Simulation summary

Formula, Symmetry, Method, CBM effective mass [mₑ]
tetragonal Sr₃PbS₄, No. 123, r2SCAN meta-GGA, 0.25
LiCuO, Cmme, r2SCAN meta-GGA, 0.54